Calculated properties

baddeleyite (zirconium(IV) oxide), C replacing O neighboring C replacing O, charge +2, at a 3-fold site of O, C1 symmetry, local vibrational mode: the only one, mainly a stretch of C-C by RPBE at r²SCAN's lattice (remark: its lab check passed, but had no case like this; the structure may be metastable in r2SCAN) → harmonic wavenumber ν̃ 1861 cm⁻¹